First-principles data

* Na4BrI3 (Pm-3m), neutral Br vacancy, 32-atom cell: DD-RSH-CAM calculated largest E$_{g}$ near the Fermi energy 4.124 eV, calculated highest occupied to lowest unoccupied eigenvalue gap 1.244 eV, cell spin magnetic moment 1 μB, maximum local spin moment 0.008 μB